Compound & System & Method & Remark & Vertical offset of C above the highest atoms of the clean substrate [angstrom] & C–Ti NN distance [angstrom] & Bader charge on C [e] \\
\hline
subsurface interstitial C under the Ti(0001) surface & 1.9 C atoms/nm², most stable site up to 2.15 Å deep & rev-vdW-DF2 & magnetic, but relaxed without spin & -0.95 & 2.06 & -2.09 \\